formula & space group & method & energy gain of the FM state over the most stable alternative spin configuration [meV per magnetic atom] \\
\hline
NbFeRh2 & P4/mmm & r2SCAN meta-GGA & -21 \\